{"compound": "Na2CaThF8", "space_group": "I-4m2", "method": "r2SCAN shifted to the HSE06 gap", "direct absorption onset at α = 1 μm⁻¹ [eV]": 9.38, "calculated optical absorption onset relative to Eg [eV]": 0.23, "direct absorption onset at α = 10 μm⁻¹ [eV]": 9.53, "direct absorption coefficient at 589 nm [per μm]": 0.00, "ideal PCE at 0.5 μm absorber thickness (direct transitions only) [%]": 0.0}